With optB86b-vdW, we obtain for SnSSe on SnS$_2$ with the S plane at the interface (S-Sn-Se upward), AbC AbC stacking (sites labeled bottom to top, uppercase for anions and lowercase for cations, strained to the same lattice parameter) (remark: not checked against measurements) a valence band maximum relative to the vacuum above of -5.994 eV and a conduction band minimum relative to the vacuum above of -5.214 eV. With LDA, we obtain for a bilayer of GaSe-type Ga2SSe (S-Ga-Ga-Se from the bottom) on H-MoTe2 in AbA CbbC stacking (sites labeled bottom to top, uppercase for anions and lowercase for cations, strained to the same lattice parameter) (remark: not checked against measurements) a valence band maximum relative to the vacuum above of -5.013 eV and a conduction band minimum relative to the vacuum above of -3.960 eV. Calculations on a bilayer of GaSe-type GaInSe2 (Se-In-Ga-Se from the bottom) on ZrSe2 in AbC AbbA stacking (sites labeled bottom to top, uppercase for anions and lowercase for cations, strained to the same lattice parameter) with r2SCAN+rVV10 (remark: not checked against measurements) yield a valence band maximum relative to the vacuum above (at Γ) of -5.771 eV, a share of the valence band maximum on layer 1 from the bottom of 97 %, a share of the valence band maximum on layer 2 from the bottom of 3 %, a conduction band minimum relative to the vacuum above (at M) of -4.817 eV, a share of the conduction band minimum on layer 1 from the bottom of 99 % and a share of the conduction band minimum on layer 2 from the bottom of 1 %.